Calculated properties

We ran optB88-vdW on the (1 0 1) face of C2NbTa (I4_1/amd, no. 141) (8.0 Å film) and found that its work function is 3.97 eV.
When neutral V(I) in a sheet of I6Mg2Mn (36-atom cell) is calculated with optPBE-vdW, the work function is 3.96 eV.
We ran r²SCAN+SOC on the (1 0 0) face of La4Se3Sn (I4/mmm, no. 139) (15.4 Å film) and found that its work function is 2.75 eV.
When a film with its surfaces parallel to the (001) planes of Co7Nb2 (about 12 Å thick, with Cu for the outermost Co) is calculated with r2SCAN meta-GGA (remark: doubtful), the work function is 5.01 eV.
When the (100) surface of Y4CS3 (I4/mmm) (8.1 Å film) is calculated with r2SCAN meta-GGA, the work function is 2.34 eV.
When the (0 1 0) face of AgBiNi3Sn2 (Cm, no. 8) (6.3 Å film) is calculated with DFT-LDA, the work function is 4.63 eV.
When the (1 1 0) face of Ca4Se5Y (I4/m, no. 87) (13.0 Å film) is calculated with r2SCAN meta-GGA, the work function is 2.00 eV.
We ran r2SCAN meta-GGA on the (0 1 0) face of HfPdSi2 (Pmc2_1, no. 26) (7.0 Å film) and found that its work function is 3.42 eV.
When the (1 1 0) face of BaLa2Mg3 (P4/mmm, no. 123) (11.3 Å film) is calculated with DFT (PBEsol), the work function is 2.86 eV.
We ran r2SCAN meta-GGA on the (010) surface of Sc6O5 (C2/m) (4.7 Å film) and found that its work function is 2.92 eV.
When a film with its surfaces parallel to the (110) planes of Fe3MnPdPt (about 8 Å thick (on the ordered crystal's own axes), with Ni for the outermost Mn) is calculated with r2SCAN meta-GGA (remark: doubtful: this method may have relaxed the cell to another structure than the given one), the work function is 4.71 eV.
When the (110) surface of Ta4WMo5 (P4/mmm) (9.0 Å film) is calculated with r²SCAN+SOC, the work function is 4.62 eV.